Simulation summary

r2SCAN meta-GGA gives Cs2RbMgF6 (Fm-3m) a mean Bader basin volume (Cs) of 36.0 Å³, a mean Bader basin volume (Rb) of 23.4 Å³, a mean Bader basin volume (Mg) of 4.3 Å³ and a mean Bader basin volume (F) of 16.6 Å³.